DFT results

[harmonic transition-state theory on optB88-vdW//rev-vdW-DF2] scission of surface-bound CF₃C(O)₂CHC(CF₃)O into surface-bound CHC(CF₃)O and CF₃C(O)O on Rh(100) (remark: the same calculation in rev-vdW-DF2 missed its lab check on barriers): log10 of the forward rate coefficient in s⁻¹ at 200 °C = 7.7, log10 of the forward rate coefficient in s⁻¹ at 300 °C = 8.8, log10 of the forward rate coefficient in s⁻¹ at 400 °C = 9.5, log10(k_rev/s⁻¹) at 300 °C, per site at unit coverages = -1.1
[RPBE on rescaled PBEsol geometries] nickel (Fm3̄m), unsupported nanowire of diameter 0.61 nm with its axis along [110], made, 7 atoms/cell (remark: not checked against measurements): E − E_bulk per atom at 0 K = 0.920 eV/atom, (E − E_bulk)/A at 0 K (A the nominal surface area) = 2.07 J/m2
[ωB97M-V//r2SCAN+rVV10] HBr adsorbed on GaAs(110), with one OH on each top Ga and one H on each top As, coverage 0.74 per nm², intact (remark: not checked against measurements; the surface is metastable, as it has a lower form; at best metastable, as a reacted form is lower in r2SCAN+rVV10): adsorption energy E_ads (negative = exothermic) = -0.27 eV
[PBE0-D3(BJ)/SMD//B3LYP-D4] aqueous Si-Ge scission with HF as the etching species (SiH₂(GeH₃)-GeH₃ cluster for SiGe), 1 M etchant, no further explicit water, direct path not via an adduct (remark: this method missed its lab check; the change with temperature is unreliable; ωB97M-V's barriers for Ge and SiGe are far above those from measured etch rates): base-10 logarithm of the per-bond Eyring rate in s⁻¹ at 80 °C and an etchant concentration of 1 mol L⁻¹ = -15.6
[r2SCAN on HSE06 geometries] zinc-blende InP (F-43m), Mg on In's site next to a vacancy of P, charge +1, spin 1/2, about C3v symmetry, nucleus: Mg with 3 P at 2.46 Å, part of the defect, 4.65 Å from the atom with the most spin (remark: this charge is never the stable one): e²qQ/h for ²⁵Mg = 23.6 MHz, atomic spin population (Voronoi partitioning) = 0.044 electrons
[hybrid DFT (HSE06)] cubic calcium difluoride, migration of the Ga interstitial, path: the lowest for long-range travel, charge +3 (remark: depends on the cell's size; not checked against measurements): E_mig = 1.63 eV, migration volume (positive if pressure raises the barrier) = 14.0 Å3, lowest slope of migration energy vs. tensile biaxial strain in the (001) plane among hop orientations = -168 meV/%, highest slope of migration energy vs. tensile biaxial strain in the (001) plane among hop orientations = -56 meV/%, lowest (signed) strain coefficient of the migration energy among orientations, under uniaxial tension along [110] = -174 meV/%, maximum strain derivative of the migration barrier over orientations, uniaxial stress along [110] (tensile strain positive) = 87 meV/%
[ωB97M-V/SMD//B3LYP-D4] Si–H bond cleavage in SiH₂(OH)-H by HF₂⁻ in aqueous solution, associative pathway, 3 additional explicit waters, etchant concentration 1 mol/L (remark: this method missed its lab check): reactant-complex free energy at 25 °C, referenced to the free reactants = 18.4 kJ/mol, Gibbs free energy of the first transition state (Si-F bond formation) relative to the separated reactants at 25 °C = 40.6 kJ/mol, free energy ΔG of the reaction intermediate referenced to infinitely separated reactants (adduct, 25 °C) = 29.0 kJ/mol, relative Gibbs energy of TS2 (Si-H cleavage and H transfer, 25 °C, separated reactants = 0) = 54.6 kJ/mol, product-complex free energy at 25 °C, referenced to the free reactants = -93.5 kJ/mol
[r2SCAN on HSE06 geometries] m-hafnium(IV) oxide, N–Nb defect pair (Nᵢ–Nb_Hf), charge -1, spin 1/2, about C1 symmetry, nucleus: O with 1 N at 1.43 Å, 1 Nb at 2.00 Å and 3 Hf at 2.44 to 2.86 Å, part of the defect, 2.0 Å from the atom with the most spin (remark: this charge is never the stable one; in a test radical the isotropic part was over 25% off the all-electron value): isotropic hyperfine parameter a for ¹⁷O = 0.40 MHz, electron–nuclear dipolar coupling constant T for ¹⁷O (A∥ = A_iso + 2T) = 2.82 MHz
[LC-ωPBE-D3(BJ)/SMD//B3LYP-D4] water-induced rupture of the Ge–Ge bond in the model germanium cluster GeH(GeH₃)₂-GeH₃ with the aid of H₃PO₄ in aqueous medium, direct mechanism with no adduct intermediate, 3 additional explicit waters, etchant concentration 1 mol/L (remark: this method missed its lab check): reactant-complex free energy at 25 °C, referenced to the free reactants = 18.8 kJ/mol, Gibbs free energy of the intermediate (bond cleaved, new group on the central atom) relative to the separated reactants at 25 °C = 176.2 kJ/mol, product-complex free energy at 25 °C, referenced to the free reactants = 45.7 kJ/mol
[LAK on r2SCAN geometries] amorphous In-Ga-Zn-O (In:Ga:Zn = 2:3:1), Ga atom (neighbours O at 1.80, 1.81, 1.82 and 1.91 Å; nearest metal Ga at 2.81 Å; 2.28 Å from the defect) at an O vacancy (charge +2; the missing O was bonded to 1 In and 2 Ga; nearest metals Ga at 2.3 Å, Ga at 2.4 Å, In at 2.6 Å, Zn at 2.8 Å and Ga at 3.1 Å) (remark: such values missed their lab check; a learned potential made the glass; includes a lasting rearrangement of the glass): NQCC C_Q for Ga-71 = 18.5 MHz, EFG tensor asymmetry = 0.37
[r2SCAN+rVV10] wurtzite Al₀.₆₇Sc₀.₃₃N co-doped with Zn (4.17% of cation sites) and Si (4.17% of cation sites), σ = 0, Al₂₈Sc₁₆Si₂Zn₂N₄₈ SQS (one configuration), homogeneous P reversal, wurtzite → h-BN-like → inverted wurtzite: saddle-point volume per cation site = 21.98 Å3, axial ratio c/a at the transition state = 1.283, calculated band-gap energy (at the transition state) = 2.09 eV
[DFT (r2SCAN)] additional beryllium atom in the amorphous TiSi matrix, relaxation started from the biggest holes in the network, averaged over sites (remark: this method missed its lab check; a learned potential made the glass; some hops end in hardly any well; single hops understate the barrier to diffusion): single-hop diffusion barrier, easiest hop = 0.99 eV, solution energy at the saddle point of the lowest-barrier hop, relative to bulk Be = 0.97 eV